Calculated properties

We ran MACE-MPA-0 (machine-learned potential) on the neutral Vac_Th defect in Th3Y (Pm-3m, cubic) (supercell of 32 atoms, under thorium-rich conditions) and found that its E_f is 1.86 eV.
When the neutral Vac_As defect in AlGa2P2As (P3m1, trigonal) (24 atoms per supercell, pure elements as reference) is calculated with rSCAN (remark: doubtful: it includes the strain energy of another functional's geometry), the E_f is 3.45 eV.
When the neutral Vac_Hf defect (next to 2 Hf, 10 Si and 2 Ta) in TaHf3Si8 (C222, orthorhombic) (24 atoms per supercell, pure elements as reference) is calculated with r2SCAN meta-GGA, the E_f is 4.22 eV.
We ran PBEsol+D3 on the neutral O_i defect in zinc-blende GaP (supercell of 32 atoms, under gallium-rich conditions) (remark: doubtful: it includes the strain energy of another functional's geometry) and found that its E_f is -1.06 eV.
We ran r2SCAN meta-GGA on a neutral Y vacancy in YRu3B2 (P6/mmm) (36-atom cell, from the pure elements) and found that its E_f is 4.29 eV.
When a neutral S vacancy in Pb4SSe3 (P4/mmm) (32-atom cell, from the pure elements) is calculated with DFT (PBEsol), the E_f is 2.19 eV.
We ran DFT (PBEsol) on the neutral Na_As defect in FeNaAs (P4/nmm, tetragonal) (24 atoms per supercell, pure elements as reference) (remark: doubtful) and found that its E_f is 3.95 eV.
We ran MACE-MPA-0 (machine-learned potential) on a neutral Zn vacancy in Ni2Zn2SbAs (P4mm) (24-atom cell, from the pure elements) and found that its E_f is 0.58 eV.